HSE06 (relaxed in HSE06) predicts that one F atom replacing one O atom in amorphous In-Ga-Zn oxide (In:Ga:Zn atomic ratio 4:1:1) (remark: a learned potential made the glass; not checked against measurements; the sites that gave a value needn't be typical; some of the neutral vacancies are shallow in r2SCAN, and may ionise in a larger cell) has a standard deviation over sites of the Fermi level, counted upwards from the conduction band minimum, at which the ion takes two electrons and parts into a neutral O vacancy and a distant ion (charge +1) of 0.10 eV.

hybrid DFT (HSE06) predicts that one Cl atom replacing one O atom in amorphous In-Ga-Zn oxide (In:Ga:Zn atomic ratio 3:1:1) (remark: a learned potential made the glass; not checked against measurements; some of the neutral vacancies are shallow in r2SCAN, and may ionise in a larger cell) has a standard deviation over sites of the Fermi level, counted upwards from the conduction band minimum, at which the ion takes two electrons and parts into a neutral O vacancy and a distant ion (charge +1) of 0.37 eV.